Calculated properties

Compound; Space group; Case; Functional; Remark; Result
Hf3ZrO8; I-42m; neutral vacancy on the Hf sublattice (site 2 of 2), supercell size: 48 atoms, reference: pure elements; PBEsol; doubtful: it includes the strain energy of another functional's geometry; formation energy E_f 16.96 eV
InAlSe2; -; sheet; r2SCAN; doubtful; CBM depth below vacuum 4.34 eV
BP; -; (110)-cut slab, approximately 11 Å thick, with N on the outermost P sites; LDA; -; CBM depth below vacuum 4.92 eV
NbSTe; R3m; sheet, 2 layers; vdW-DF-C09; doubtful; work function Φ 5.10 eV
RhNiAs; P4/nmm; (100) surface, 7.1 Å film; PBEsol; -; work function Φ 4.89 eV
YbZrSi2(010) slab; Amm2; slab thickness = 8.2 Å; PBE; -; γ_surf 1.55 J/m^2
Mg2CdZnO4; R-3m; neutral vacancy on the Cd sublattice, supercell size: 32 atoms, reference: pure elements; SevenNet-0 (machine-learned potential); -; formation energy E_f 2.83 eV
Ag2AlInCl8; P-1; -; r2SCAN; -; computed band gap 2.32 eV
Hf2CuAl3; Cm; neutral vacancy on the Al sublattice (next to 2 Al and 1 Cu), supercell size: 36 atoms, reference: pure elements; PBE; doubtful: it includes the strain energy of another functional's geometry; formation energy E_f 2.24 eV
Ge2N2O(010) slab; Cmc21; slab thickness = 11.7 Å; PBE; -; ionisation energy 6.63 eV
GaSb(100) slab; I-4m2; slab thickness = 10.9 Å; PBEsol; -; γ_surf 0.39 J/m^2
L12 Pt3Fe(111) slab; Pm-3m; slab thickness = 4.5 Å; r2SCAN; not the ground state; magnetic moment 1.15 μB per atom
Ga2AlAs3(010) slab; Imm2; slab thickness = 6.1 Å; HSE06@PBE; -; CBM depth below vacuum 4.64 eV
FeCoB2(100) slab; Pmn21; slab thickness = 9.0 Å; PBE; doubtful: it includes the strain energy of another functional's geometry; γ_surf 3.10 J/m^2
SrAl2Si2; P-3m1; -; PBEsol+D3(BJ); -; density of states N(E) averaged over approximately EF ± 0.4 eV 0.156 states/eV per atom
HfOTe(11-20) slab; P3m1; slab thickness = 7.1 Å; PBEsol; -; computed minimum direct band gap 1.584 eV